Calculated properties

* otherwise bromine-terminated Si(001) 2x1 surface, reaction SiH4(g) → SiH3* + H* (dissociative adsorption) at the two atoms of one dimer (bare Si and bare Si), A = 2.36 nm² per surface cell: transition-state theory on HSE06-D3(BJ)//r2SCAN+rVV10 with a CCSD(T) cluster correction (remark: r2SCAN+rVV10 missed its lab check on barriers) log10 of the reaction rate per free site in s⁻¹ from the gas at 1 Torr and 400 °C 3.5, log10 of the reaction rate per free site in s⁻¹ from the gas at 1 Torr and 600 °C 3.3, log10 of the reaction rate per free site in s⁻¹ from the gas at 1 Torr and 800 °C 3.3, log10 of the reaction rate per free site in s⁻¹ from the gas at 1 Torr and 1000 °C 3.3, log10[k(400 °C)/s⁻¹], starting from the adsorbed state 9.8, log10[k(600 °C)/s⁻¹], starting from the adsorbed state 10.4